Computed values

With optB88-vdW, we obtain for orthorhombic InRbCsBr5 (space group Pmmm, no. 47) (remark: doubtful: the cell and its end members may not have kept one structure) a Cs2InBr5–Rb2InBr5 mixing energy (P4/mmm endmembers as reference) of 0.325 meV per atom.